gaseous Hf(NMe2)3(NSi2H6), name: tris(dimethylamido)(disilylamido)hafnium by r2SCAN-D4//ωB97X-D3(BJ) (remark: not checked against measurements; the ion is at best metastable) -> EA (adiabatic) -0.17 eV, E(neutral) − E(anion) at the anion's equilibrium geometry 1.05 eV